First-principles data

m-HfO2, N atom occupying an O lattice site (N(O)), charge +2, spin 1/2, on the O site with 3 Hf at a mean 2.08 Å, about C1 symmetry, nucleus: Hf with 6 O at 2.05 to 2.23 Å and 1 N at 2.24 Å, 2.24 Å from the atom with the most spin | r2SCAN on HSE06 geometries (remark: the isotropic part lacks core polarization) | isotropic ¹⁷⁷Hf hyperfine coupling a: -18.2 MHz | axial ¹⁷⁷Hf hyperfine coupling b (A∥ = a + 2b): -0.92 MHz